DFT results

At the r2SCAN level, Nb3MoRu2 in P4/mmm (-1% biaxial strain in the (001) plane) shows a mean atomic volume of 15.9 Å^3/atom. At the PBEsol level, Pb3Ge2SSe4 in R3m shows a mean atomic volume of 25.0 Å^3/atom.